Calculated properties

* reaction of HF with SiF3–OSiH3 (model compound for SiO2) that cleaves the Si–O linkage in aqueous solution, 1 further explicit water, etchant at 1 mol/L, associative path: ωB97M-V/SMD//B3LYP-D4 (remark: this method missed its lab check; a structure keeps a stray imaginary mode) electronic energy change on forming the second intermediate (an adduct) from the isolated reactants -29.9 kJ mol⁻¹